Calculated properties

An O atom (bonded to 2 In and 2 Zn; 3.63 Å from the defect) at interstitial H (charge -1; as a hydroxyl; nearest metals Zn at 2.4 Å, In at 2.6 Å, In at 2.6 Å, In at 3.0 Å and In at 3.0 Å) in a-InGaZnO (In:Ga:Zn = 4:2:3) was studied in HSE06 on r²SCAN geometries (remark: such values missed their lab check; a learned potential made the glass; it may ionize in a larger cell; metals trap two of the electrons, and in HSE06 such forms are almost never as stable as charge +1; includes a lasting rearrangement of the glass; the sign means little, as η is near 1), where its quadrupole coupling C_Q of ¹⁷O equals 1.81 MHz.
one CH4 molecule on a defect-free, unsupported hexagonal SiO2 bilayer membrane (at the top of the permeation barrier) was studied in r²SCAN+rVV10, where its harmonic wavenumber of the guest with the sheet held still (highest mode) equals 3417 cm-1, its harmonic wavenumber of the guest with the sheet held still (2nd highest mode) equals 3323 cm-1, its harmonic wavenumber of the guest with the sheet held still (3rd highest mode) equals 3291 cm-1, its harmonic wavenumber of the guest with the sheet held still (4th highest mode) equals 3109 cm-1, its harmonic wavenumber of the guest with the sheet held still (5th highest mode) equals 1604 cm-1 and its harmonic wavenumber of the guest with the sheet held still (6th highest mode) equals 1574 cm-1.
Within r²SCAN+rVV10, the reaction [C2F3O2]* + MoO2Cl2 → Cl* + [C2F3O2]MoO2Cl at a full inhibitor layer of CF3COOH (bound by CF3COOH + NH2* → C2O2F3* + NH3; 3.4 per nm²), less one molecule per cell, on amorphous Si3N4 with 4.3 NH2 and 4.3 NH per nm² (1.16 nm² cell) (remark: not checked against measurements; its edge-sharing tetrahedra may be unusually reactive; one patch of a glass that a learned potential made; the slab has a lower form) is found to have a transition-state energy (relative to the separated reactants) of 1.01 eV, an activation barrier (from the adsorbed state) of 1.99 eV, a reaction energy (from the separated reactants to the adsorbed products) of 0.02 eV and a reaction energy (from the separated reactants to the separated products) of 0.64 eV.
an orthorhombic (Pca2_1) Hf0.5Zr0.5O2(001) ferroelectric capacitor with Ti-terminated TiC(111) electrodes at zero bias (single-domain ordered-alloy slab with 8 cation planes, rock-salt-structured TiC strained to match it, abrupt contacts, P = 0 for cubic fluorite) was studied in PBEsol on r²SCAN+rVV10 geometries (remark: the same calculation in r2SCAN+rVV10 missed its lab check; includes any change in the interface's bonding), where its change in the electron barrier on polarization switching (pointing away from the electrode minus toward it) equals 0.20 eV.
A Zn atom (bonded to 4 O; 3.26 Å from the defect) at interstitial H (charge -1; as a hydroxyl; nearest metals In at 2.6 Å, Zn at 2.6 Å, In at 2.6 Å, In at 2.6 Å and Zn at 2.7 Å) in a-InGaZnO (In:Ga:Zn = 2:1:1) was studied in HSE06 on r²SCAN geometries (remark: such values missed their lab check; a learned potential made the glass; it may ionize in a larger cell; metals trap two of the electrons, and in HSE06 such forms are almost never as stable as charge +1), where its quadrupole coupling C_Q of ⁶⁷Zn equals -23.8 MHz.
Phosphorus incorporated on the oxygen sublattice in monoclinic Ga2O3 (threefold-coordinated O site with two tetrahedral Ga neighbors, +1 charge state, P displaced off-site, free-carrier scattering neglected, defect concentration 1×10²⁰ cm⁻³) was studied in r²SCAN + T-matrix and Boltzmann transport (remark: this method missed its lab check on dopants that give free carriers; the longest shear waves are probably too slow), where its mean phonon-defect scattering rate from the mass change alone (1 THz) equals 0.0035 ns⁻¹.
Within RPBE//r²SCAN+rVV10, the reaction Ge (second layer) + Si (top layer) → Ge (top layer) + Si (second layer) (direct exchange between the top two layers; the two bonded atoms swap places directly, with no adatom or vacancy to help) on H-passivated Si(001)-(2×1) with +3.0% biaxial in-plane strain (surface cell area 2.51 nm²) (remark: not checked against measurements) is found to have a reaction energy of 0.11 eV.
A defect pair of gallium on the zinc site and a zinc-site vacancy in indium gallium zinc oxide InGaZnO4 (space group P2/m) (Ga and Zn ordered in rows, charge 0, spin 1/2, about Cs symmetry, nucleus: Ga with 5 O at 1.86 to 2.15 Å, 4.47 Å from the atom with the most spin, mean of 2 alike) was studied in r²SCAN on HSE06 geometries (remark: this charge is never the stable one), where its quadrupole coupling eQVzz/h of ⁶⁹Ga equals 12.8 MHz and its net spin on the atom (in its Voronoi cell) equals 0.000 electrons.
An N atom (bonded to 2 H, and to 2 Rh of the surface) of intact adsorbed NH2 on bare Rh(111) surface (adsorbed at an areal density of 1.01/nm²) was studied in r²SCAN+rVV10, where its bond length N-H equals 1.02 Å, its bond length N-Rh (to the surface) equals 2.05 Å and its height above the adsorbate-free surface's top heavy atom equals 1.7 Å.
Within rev-vdW-DF2//r²SCAN+rVV10, the removal of one surface atom as H2O(g) on initially bare rutile TiO2(110), after adsorbing 2.6 HBr per nm² (1.15 nm² cell) (remark: not checked against measurements; an upper bound; sensitive to the slab's thickness) is found to have a removal energy (at the easiest site found, with any ligands taken from the surface) of 1.95 eV.
the gas-phase dissociative electron attachment e⁻ + AlMe2(vinyl) → AlMe2⁻ + C2H3 was studied in B2GP-PLYP-D3(BJ)//ωB97X-D3(BJ) (remark: not checked against measurements), where its thermochemical threshold energy at 0 K equals 3.10 eV.
A tungsten interstitial in 4H-SiC (4H polytype, charge +1, spin 1/2, about C3v symmetry, nucleus: W with 6 C at 2.19 to 2.31 Å and 6 Si at 2.21 to 2.55 Å, part of the defect and with the most spin) was studied in PBEsol on HSE06 geometries (remark: transition-metal guests' couplings missed their lab check; the orbital term is left out, and may be large; the isotropic part lacks core polarization), where its axial ¹⁸³W hyperfine coupling b (A∥ = a + 2b) equals 16.8 MHz.
Within r²SCAN, substitutional N on the Si site at the 30° Shockley partial dislocation in Si (space group Fd-3m) (Burgers vector 1/6⟨112⟩, line along ⟨110⟩, glide plane (111), core structure: glide set, with its core atoms paired along the line, one defect per 15.4 Å of line) (remark: this method missed its lab check) is found to have a binding energy to the dislocation (positive if they attract, Fermi level 0.14 eV above the valence band) of 1.26 eV and a binding energy to the dislocation (positive if they attract, Fermi level 0.73 eV above the valence band) of 1.22 eV.
Within PBEsol on r²SCAN geometries, interstitially incorporated In in amorphous Si2N2O (ground-state site in each structural model, averaged over models) (remark: not checked against measurements; a learned potential made the glass; the guest binds to a flaw of the glass in some cells; this method may prefer other sites; inside a band) is found to have a transition level above valence band (+3/+2) of -0.53 eV and a transition level above valence band (+2/+1) of -0.19 eV.
the I⁻ + CHI2⁺ ion-pair channel of gas-phase CHI3 under electron impact was studied in PBE0-D3(BJ)//ωB97X-D3(BJ) (remark: not checked against measurements), where its thermochemical threshold energy at 0 K equals 6.70 eV.
Within r²SCAN on r²SCAN+rVV10 geometries, a C atom (bonded to 2 C and O) of intact adsorbed acetylacetone (enol) on adsorbate-free Ge(100) with buckled Ge-Ge dimers in a p(2×2) arrangement (adsorbed at an areal density of 0.78/nm²) (remark: less sure, as electrons probably drifted into a level that the hole pulls down) is found to have a Bader charge of C (with the core hole, counting its charge) of -0.62 e and an adsorbate's gain of Bader electrons with the core hole (which overstates the charge transfer) of 0.38.